[MACE-MPA-0 (machine-learned potential)] GeMg2O6Ti (space group R3, #146): lowest q = 0 optical phonon frequency ν_opt (minus sign if imaginary) = 195.7 1/cm
[DFT (PBEsol)] SrCaPb2O6 (space group I-42m): volume per atom = 14.4 Å^3/atom